DFT results

Crystal, Space group, Case, Functional, Remark, Energy of substitution [eV]
Hf3Te2, "I4/mmm, tetragonal", "Cu(Hf) (13-fold site), site fraction 1/15", LDA, doubtful: it includes the strain energy of another functional's geometry, 1.69
Sn3ZnPt4Ca2, "C222, orthorhombic", "In(Sn) (4-fold site), site fraction 1/9", SevenNet-0 (machine-learned potential), doubtful, 0.20
AgInSe2, R-3m, "Cd substituting for In, 1 in 7", OFR2, doubtful: it includes the strain energy of another functional's geometry, 0.49
Ag3PSe4, Pmn21, "Sn substituting for Ag (site 1 of 2), 1 in 12", HSE06, -, 0.65
MoSi2-type Au2Al, I4/mmm, "Pb substituting for Al, 1 in 9", r2SCAN+SOC, doubtful: it includes the strain energy of another functional's geometry, 2.45
GaV3C2, "P63/mmc, hexagonal", "Sn(Ga), site fraction 1/8", r2SCAN+SOC, -, 0.88
WIr2In, P4/mmm, "Ag substituting for In, 1 in 8", r2SCAN+SOC, -, 0.12
MoBaO3, "P63/mmc, hexagonal", "Bi(Mo), site fraction 1/8", HSE06, doubtful: it includes the strain energy of another functional's geometry, 2.91
TeO2, "Ima2, orthorhombic", "S(O) (site 2 of 3), site fraction 1/32", MACE-MPA-0 (machine-learned potential), -, 2.88
Gd3InO6, R-3, "Tl substituting for In (site 2 of 2), 1 in 4", PBEsol, -, 2.35
In4AlAsSb4, P1, "Ga substituting for In (site 4 of 4), 1 in 12", GAM, doubtful: it includes the strain energy of another functional's geometry, -0.24
GaCoCr4S8, "F-43m, cubic", "P(S) (next to 1 Co and 3 Cr), site fraction 1/32", MACE-MPA-0 (machine-learned potential), -, 0.79
Zn4S3Te, Amm2, "P substituting for Te, 1 in 4", HSE06, doubtful: it includes the strain energy of another functional's geometry, 1.18
rhombohedral B13C2, -, "In(B) (next to 2 C), site fraction 1/26", PBEsol, -, 2.74
Al8Si, "I4/mmm, tetragonal", "Tl(Al) (next to 10 Al and 2 Si), site fraction 1/64", r2SCAN, -, 1.67
GaIn3As4, "Pmm2, orthorhombic", "Pb(In) (site 2 of 2), site fraction 1/12", PBEsol, -, 1.14
BaPd3Ge, Imma, "As substituting for Ge, 1 in 6", PBEsol, -, -0.17
chalcopyrite ZnSnP2, I-42d, "F substituting for P, 1 in 16", LDA, doubtful: it includes the strain energy of another functional's geometry, -2.35
AlB2, P6/mmm, "O substituting for B, 1 in 36", PBEsol, doubtful, -0.15
Ta3ZnC2, P63/mmc, "Ti substituting for Ta (6-fold site), 1 in 24", PET-OMAD-S (machine-learned potential), -, -0.88
Hf3Sc5N8, "R-3m, rhombohedral", "F(N) (next to 2 Hf and 4 Sc), site fraction 1/16", r2SCAN, -, 0.29
Ni2W3N, "P4132, cubic", "O(N), site fraction 1/4", HSE06, -, -0.23
Ge3N4, "P31c, trigonal", "Mn(Ge) (site 2 of 2), site fraction 1/12", MACE-MPA-0 (machine-learned potential), -, 0.82
Ta2Si, "I4/mcm, tetragonal", "Be(Si), site fraction 1/8", MS-B86bl, doubtful: it includes the strain energy of another functional's geometry, 0.52